First-principles data

crystal, case, functional, lowest Wiberg bond order from Fe to the ligand's ring N, highest Wiberg bond order from Fe to the ligand's ring N, minimum Fe–OH Wiberg bond order, maximum Fe–OH Wiberg bond index, lowest Fe–OH2 Wiberg bond index, maximum Fe–OH₂ Wiberg bond index
Fe(CH3N5)2(OH)2(H2O)2⁺ (aq), "distorted octahedral, sextet, ligand bound by 2 ring N, protonated at ring N ×2; ligand, in any protonation state: 5-aminotetrazolate", ωB97M-V/SMD//B3LYP-D4 with no outer waters, 0.18, 0.24, 0.50, 0.57, 0.14, 0.17